With r2SCAN with semicore states, we obtain for a Zn atom (bonded to 4 O at 1.85 to 2.00 Å) in amorphous Ga-Zn mixed oxide with a molar Ga-to-Zn ratio of 2:1 (defect-free, melt-quenched sample 4) (remark: such values missed their lab check; a learned potential made the glass) a quadrupole coupling C_Q of ⁶⁷Zn of -16.9 MHz.
With HSE06 on r2SCAN geometries, we obtain for a Zn atom (bonded to 4 O; 3.94 Å from the defect) at interstitial H (charge +1; as a hydroxyl; nearest metals In at 2.6 Å, In at 2.6 Å, In at 2.8 Å, Zn at 2.9 Å and Zn at 3.1 Å) in amorphous In-Zn mixed oxide with a molar In-to-Zn ratio of 1:1 (remark: such values missed their lab check; a learned potential made the glass) a quadrupole coupling C_Q of ⁶⁷Zn of 32.3 MHz.
With DFT (r2SCAN), we obtain for a Zn atom (bonded to 5 O; 2.79 Å from the defect) at interstitial H (charge +1; as a hydroxyl; nearest metals Zn at 2.3 Å, Zn at 2.4 Å, Zn at 2.6 Å, Zn at 2.7 Å and Zn at 2.8 Å) in amorphous In-Zn mixed oxide with a molar In-to-Zn ratio of 1:5 (remark: such values missed their lab check; a learned potential made the glass; includes a lasting rearrangement of the glass) a quadrupole coupling C_Q of ⁶⁷Zn of 9.0 MHz and a field-gradient asymmetry η of 0.86.
Calculations on a Zn atom (bonded to 4 O; 3.27 Å from the defect) at an O vacancy (charge 0; the missing O was bonded to 3 In; nearest metals In at 1.4 Å, In at 2.1 Å, In at 2.2 Å, Ga at 3.1 Å and Zn at 3.3 Å) in amorphous In-Ga-Zn oxide (In:Ga:Zn = 2:3:1) with DFT (r2SCAN) (remark: such values missed their lab check; a learned potential made the glass) yield a quadrupole coupling C_Q of ⁶⁷Zn of 26.1 MHz and a field-gradient asymmetry η of 0.68.
Calculations on a Zn atom (bonded to 5 O; 3.37 Å from the defect) at an O vacancy holding two H (charge +2; as one H on metal and a hydroxyl; the missing O was bonded to 4 In; nearest metals In at 2.1 Å, In at 2.3 Å, In at 2.5 Å, In at 2.6 Å and Ga at 3.3 Å) in amorphous In-Ga-Zn oxide (In:Ga:Zn = 4:1:1) with DFT (r2SCAN) (remark: such values missed their lab check; a learned potential made the glass) yield a quadrupole coupling C_Q of ⁶⁷Zn of -13.7 MHz and a field-gradient asymmetry η of 0.83.
Calculations on a Zn atom (bonded to 4 O; 3.80 Å from the defect) at an O vacancy holding one H (charge -1; as H on metal; the missing O was bonded to 4 In; nearest metals In at 1.5 Å, In at 2.1 Å, In at 2.2 Å, In at 2.5 Å and Zn at 3.7 Å) in amorphous In-Ga-Zn-O (In:Ga:Zn = 5:1:6) with DFT (r2SCAN) (remark: such values missed their lab check; a learned potential made the glass; it may ionize in a larger cell; metals trap two of the electrons, and in HSE06 such forms are almost never as stable as charge +1) yield a quadrupole coupling C_Q of ⁶⁷Zn of 13.6 MHz and a field-gradient asymmetry η of 0.68.
With LAK on r2SCAN geometries, we obtain for a Zn atom (bonded to 5 O at 1.93 to 2.22 Å) in amorphous In-Zn mixed oxide with a molar In-to-Zn ratio of 1:2 (defect-free, melt-quenched sample 3) (remark: such values missed their lab check; a learned potential made the glass) a quadrupole coupling C_Q of ⁶⁷Zn of -30.9 MHz.
Calculations on a Zn atom (bonded to 4 O; 3.74 Å from the defect) at interstitial H (charge -1; as H on metal; nearest metals Zn at 1.7 Å, Ga at 1.8 Å, In at 2.6 Å, Ga at 3.0 Å and Zn at 3.0 Å) in amorphous In-Ga-Zn-O (In:Ga:Zn = 2:1:3) with HSE06 on r2SCAN geometries (remark: such values missed their lab check; a learned potential made the glass; usually not the lowest form at this charge) yield a quadrupole coupling C_Q of ⁶⁷Zn of 21.7 MHz.